Relaxed structures from a DFT study of these cases:
- a C dangling bond (backed by three Si, a C adatom over a second-layer C) with added OH near the interface of SiO2 on the polar faces of 4H-SiC
- a C dangling bond (backed by three Si, a C adatom over a second-layer C) near the interface of SiO2 on the polar faces of 4H-SiC

They can include metastable forms and reference structures, such as a clean host or a free molecule. Learned potentials proposed many of the starting structures, and made any amorphous part.

A periodic cell (C91H8O64Si120), relaxed in HSE06:
283
Lattice="11.0972 0 0 -0.4268 11.089 0 -0.8096 0.6209 25.9901" pbc="T T T"
C 4.062 4.632 0.519
C 3.17 7.624 0.64
C 7.965 1.046 0.745
C 4.935 1.632 0.664
C 0.971 5.3 0.737
C 6.156 6.862 0.717
C 8.273 9.03 0.717
C 10.851 0.114 0.781
C 1.889 2.381 0.775
C 10.015 3.051 0.805
C 7.034 3.89 0.792
C 9.185 6.067 0.821
C 0.183 8.289 0.817
C 5.305 9.817 0.796
C 2.319 10.56 0.774
Si 3.629 2.897 1.248
Si 2.753 5.851 1.183
Si 5.738 5.129 1.307
Si 4.877 8.086 1.345
Si 7.035 10.326 1.285
Si 1.46 0.662 1.394
Si 6.598 2.175 1.364
Si 0.609 3.579 1.4
Si 8.738 4.319 1.405
Si -0.224 6.584 1.449
Si 7.854 7.321 1.362
Si 1.896 8.818 1.356
Si 9.982 9.5 1.389
Si 4.035 11.042 1.376
Si 9.634 1.365 1.512
C 2.752 5.843 3.133
C 6.596 2.152 3.247
C 3.622 2.899 3.172
C 5.729 5.112 3.205
C 7.877 7.32 3.243
C 4.879 8.073 3.226
C 1.907 8.806 3.241
C 7.035 10.314 3.201
C 1.47 0.669 3.271
C 9.604 1.389 3.344
C 0.621 3.609 3.275
C 8.737 4.357 3.274
C -0.22 6.572 3.3
C 10.001 9.522 3.268
C 4.036 11.037 3.252
Si 2.343 4.127 3.829
Si 4.45 6.342 3.83
Si 6.593 8.573 3.842
Si 6.172 0.43 3.869
Si 3.187 1.18 3.864
Si 0.212 1.896 3.929
Si 8.3 2.634 3.899
Si 5.311 3.388 3.85
Si 10.447 4.845 3.9
Si 7.439 5.596 3.862
Si 1.499 7.073 3.858
Si 9.583 7.805 3.895
Si 3.608 9.308 3.872
Si 0.62 10.027 3.887
Si 8.727 10.751 3.906
C 5.315 3.383 5.748
C 2.346 4.128 5.737
C 4.456 6.346 5.731
C 6.592 8.568 5.739
C 6.172 0.419 5.758
C 3.187 1.175 5.763
C 0.203 1.899 5.8
C 8.299 2.634 5.776
C 10.445 4.851 5.775
C 7.444 5.598 5.75
C 1.496 7.075 5.75
C 9.586 7.809 5.774
C 3.61 9.307 5.763
C 0.624 10.031 5.778
C 8.725 10.757 5.784
Si 1.485 0.671 6.405
Si 9.581 1.398 6.389
Si 6.587 2.14 6.381
Si 3.615 2.895 6.389
Si 0.643 3.631 6.383
Si 8.729 4.364 6.375
Si 5.731 5.114 6.362
Si 2.765 5.847 6.384
Si -0.214 6.581 6.372
Si 7.866 7.33 6.364
Si 4.887 8.07 6.372
Si 1.91 8.801 6.391
Si 10.012 9.534 6.4
Si 7.016 10.28 6.398
Si 4.039 11.029 6.393
C 8.733 4.362 8.25
C 5.728 5.117 8.243
C -0.209 6.587 8.246
C 7.864 7.338 8.238
C 1.483 0.675 8.292
C 9.579 1.396 8.259
C 6.583 2.131 8.261
C 3.616 2.89 8.284
C 0.647 3.632 8.259
C 2.763 5.847 8.279
C 4.889 8.07 8.265
C 1.911 8.803 8.278
C 10.014 9.541 8.28
C 7.016 10.285 8.286
C 4.038 11.026 8.287
Si 6.995 3.864 8.836
Si 9.165 6.119 8.824
Si 7.877 0.923 8.916
Si 4.884 1.657 8.939
Si 1.914 2.406 8.923
Si 10.041 3.112 8.851
Si 4.036 4.613 8.916
Si 1.056 5.351 8.908
Si 6.166 6.837 8.886
Si 3.191 7.571 8.915
Si 0.201 8.308 8.897
Si 8.299 9.053 8.9
Si 5.311 9.79 8.923
Si 2.335 10.528 8.915
Si -0.66 11.272 8.906
C 10.053 3.101 10.71
C 6.985 3.855 10.684
C 9.164 6.125 10.67
C 7.88 0.929 10.822
C 1.912 2.415 10.825
C 4.04 4.615 10.82
C 1.056 5.349 10.812
C 6.167 6.838 10.78
C 3.195 7.574 10.818
C 0.197 8.304 10.783
C 8.298 9.056 10.791
C 5.311 9.791 10.826
C 2.332 10.531 10.802
C -0.664 11.28 10.793
C 4.881 1.656 10.864
Si 8.731 4.359 11.105
Si 1.475 0.682 11.404
Si 9.59 1.428 11.45
Si 6.607 2.17 11.445
Si 0.609 3.627 11.447
Si 5.773 5.1 11.382
Si 2.767 5.85 11.449
Si -0.253 6.57 11.382
Si 7.885 7.31 11.375
Si 1.899 8.807 11.414
Si 10.017 9.55 11.389
Si 7.022 10.288 11.44
Si 3.604 2.907 11.498
Si 4.903 8.067 11.462
Si 4.025 11.006 11.481
C 8.733 4.339 12.829
C 1.479 0.685 13.259
C 5.817 5.092 13.26
C -0.277 6.543 13.274
C 7.903 7.287 13.262
C 1.88 8.805 13.287
C 10.02 9.562 13.257
C 7.02 10.289 13.332
C 9.588 1.446 13.416
C 6.619 2.182 13.367
C 0.572 3.631 13.393
C 2.787 5.867 13.353
C 4.92 8.063 13.403
C 4.022 10.989 13.407
C 3.587 2.929 13.461
Si 10.215 4.807 13.808
Si 7.635 5.464 13.773
Si 9.6 7.817 13.83
Si 8.36 2.866 13.861
Si 4.556 6.306 13.916
Si 1.423 7.08 13.883
Si 0.619 10.054 13.878
Si 8.734 10.773 13.931
Si 6.171 0.443 13.969
Si 3.16 1.155 13.963
Si 0.225 1.881 13.983
Si 5.356 3.422 13.951
Si 2.248 4.204 14.035
Si 6.666 8.534 13.953
Si 3.556 9.224 14.029
C 8.777 4.457 15.126
H 1.253 7.149 15.33
O 4.8 6.166 15.548
O 9.544 7.933 15.459
O 0.661 10.225 15.521
O 6.072 0.498 15.587
O 2.941 1.036 15.592
O 0.419 1.673 15.642
O 5.53 3.639 15.584
O 6.995 8.55 15.584
O 3.321 8.954 15.646
O 8.739 10.496 15.562
O 1.988 4.494 15.65
Si 8.493 8.982 16.121
Si 1.511 0.557 16.213
O 8.927 4.538 16.456
Si 5.173 4.914 16.511
H 8.081 4.651 16.907
H 10.354 1.934 17.106
Si 2.387 5.152 17.084
O 2.441 6.765 17.073
Si 3.064 8.264 17.105
Si 6.2 0.788 17.158
O 7.425 1.813 17.383
O 3.867 4.579 17.393
O 6.273 5.241 17.659
O 8.754 8.891 17.688
O 4.861 1.497 17.753
O 4.518 8.209 17.792
O 1.199 11.5 17.814
O 6.039 10.434 17.854
O 10.009 1.668 17.965
O 2.063 9.108 18.058
O 1.5 4.627 18.326
Si 8.573 2.148 18.472
Si 5.553 9.101 18.637
O 8.558 3.726 18.841
O 8.879 6.458 18.831
Si 1.456 10.329 18.932
Si 8.361 7.99 18.965
O 6.752 8.106 19.049
Si 4.497 2.241 19.151
O 2.928 2.61 19.268
Si 5.805 5.068 19.263
O 5.406 3.521 19.449
Si 1.842 3.737 19.648
H 4.729 5.985 19.622
Si 8.589 5.1 19.681
O 0.048 10.028 19.653
O 8.193 1.288 19.79
O 4.836 9.588 19.983
O 0.45 3.098 20.171
O 7.08 5.322 20.23
O 2.484 10.671 20.158
O 4.913 1.192 20.296
O 9.018 8.632 20.277
Si 4.029 10.787 20.673
O 9.691 4.913 20.836
Si -0.999 9.687 20.836
O 2.428 4.639 20.888
Si 8.68 1.118 21.311
Si -0.558 3.621 21.337
O 9.291 10.967 21.404
O 9.507 2.454 21.724
O 1.052 6.662 21.777
O -0.209 8.986 22.06
O 7.347 0.913 22.228
Si 1.656 5.216 22.197
O 4.5 10.69 22.221
O 0.421 4.183 22.522
Si 0.208 7.615 22.772
Si 5.614 11.516 23.076
O 9.976 6.795 23.238
O 2.539 5.479 23.524
O 5.225 1.56 23.856
O 8.837 4.459 24.13
O 1.162 7.908 24.052
O 9.759 2.032 24.338
O 4.134 3.697 24.252
O 5.077 5.995 24.331
O 3.941 8.19 24.291
O 6.683 8.24 24.308
O 6.151 10.634 24.305
O 2.628 1.583 24.388
O 2.378 10.116 24.354
O 8.705 10.382 24.364
O -0.001 11.248 24.357
Si 9.593 5.875 24.5
Si 3.687 5.169 24.627
Si 4.082 2.2 24.772
Si 5.32 7.515 24.841
Si 2.445 8.563 24.782
Si 7.312 9.672 24.854
Si 1.499 11.323 24.924
Si 9.631 11.63 24.91
Si 8.8 3.12 25.073
O -0.096 5.666 25.317
O 7.451 2.14 25.36
O 8.553 6.757 25.38
H 0.997 3.011 25.671
H 6.255 4.499 25.689
H -0.646 8.865 25.713
H 4.466 10.449 25.694
